Computed values

Compound & Case & Method & Remark & IR intensity per cell with the field normal to the surface [km/mol] \\
\hline
(101) surface of α-cristobalite SiO$_2$ with 4.9 Q³ silanols/nm² & band of the bend of NH bonded to C and Hf (the lower in wavenumber of 2 such; one mode per cell) at the reacting site after the step O-HfCl3* + MeNH2 → O-HfCl2(NHMe)* + HCl (earlier: HfCl4 binds at O-H and loses Cl as HCl), 1.6 nm² surface cell & rev-vdW-DF2 & not checked against measurements; the product may have lower forms; less sure, as it couples to atoms that were held & 23 \\